First-principles data

We ran r2SCAN+rVV10 on rescaled rev-vdW-DF2 geometries on subsurface interstitial H in stepped Ir(211) (H coverage 15.1 atoms/nm² (11 per cell), most weakly bound atom at its most stable subsurface site within 2.15 Å of the surface, the rest staying adsorbed) (remark: the same calculation in rev-vdW-DF2 missed its lab check on pure metals) and found that its energy relative to adsorbed H is 1.41 eV.
When hydrogen interstitial in the subsurface region of Ru(10-11) (H adlayer at 10.6 at./nm² (7 at./cell), most weakly held atom buried at its energetically preferred site 2.15–4.3 Å down, rest of the layer still on the surface) is calculated with r2SCAN+rVV10 on rescaled rev-vdW-DF2 geometries (remark: the same calculation in rev-vdW-DF2 missed its lab check on pure metals), the energy relative to adsorbed H is 0.95 eV.
We ran BEEF-vdW on rescaled rev-vdW-DF2 geometries on hydrogen interstitial in the subsurface region of Cu(100) (H adlayer at 10.2 at./nm² (6 at./cell), most weakly held atom buried at its energetically preferred site 2.15–4.3 Å down, rest of the layer still on the surface) (remark: the same calculation in rev-vdW-DF2 missed its lab check on pure metals; metastable, as a structure with another adatom moved lies lower; reference state: metastable, as a structure with another adatom moved lies lower) and found that its energy relative to adsorbed H is 0.48 eV.
When subsurface interstitial H in stepped Rh(211) (H coverage 15.5 atoms/nm² (11 per cell), most weakly bound atom at its most stable subsurface site within 2.15 Å of the surface, the rest staying adsorbed) is calculated with BEEF-vdW on rescaled rev-vdW-DF2 geometries (remark: the same calculation in rev-vdW-DF2 missed its lab check on pure metals), the energy relative to adsorbed H is 0.51 eV.